| Formula | System | Functional | Remark | Average energy of the resonant Ta d level in the conduction band (VBM = 0) [eV] | Conduction-band Ta d-level bottom (VBM set to zero) [eV] | E_top − E_VBM for the Ta d level in the conduction band [eV] | Degree of filling of the Ta d-derived band lying in the conduction band [%] | Projection of the conduction-band Ta d level onto the Ta atom [%] |
|---|---|---|---|---|---|---|---|---|
| Zn₂SnO₄ (P₄₁₂₂) with Ta at 6.25% of the Sn positions and a dopant density of 7.7×10^20 cm^-3 | periodic dopants in the neutral charge state, lattice vectors of the r2SCAN-relaxed undoped host, spin-orbit effects omitted | r²SCAN | not checked against measurements | 4.16 | 3.85 | 4.51 | 0.0 | 59 |